{"compound": "In4P3Sb", "space_group": "Amm2", "system": "neutral In vacancy (next to 3 P and 1 Sb), 32-atom cell", "method": "GGA-PBEsol", "mean outward NN displacement Δr around the defect [Å]": -0.638, "greatest distance moved by any host atom [Å]": 2.267}
{"compound": "indium gallium aluminum oxide (In2GaAlO6)", "space_group": "P-6m2, hexagonal", "system": "neutral antisite Ga on the In sublattice, periodic cell with 30 atoms", "method": "GGA-PBE", "mean outward NN displacement Δr around the defect [Å]": -0.129, "greatest distance moved by any host atom [Å]": 0.131}
{"compound": "PbSiGe2", "space_group": "P1", "system": "neutral Pb vacancy (site 2 of 2), 32-atom cell", "method": "r2SCAN meta-GGA", "mean outward NN displacement Δr around the defect [Å]": -0.475, "greatest distance moved by any host atom [Å]": 0.618}
{"compound": "Al3AsGaP3", "space_group": "Pmm2, orthorhombic", "system": "neutral vacant Ga site, periodic cell with 32 atoms", "method": "GGA-PBE", "mean outward NN displacement Δr around the defect [Å]": -0.015, "greatest distance moved by any host atom [Å]": 0.051}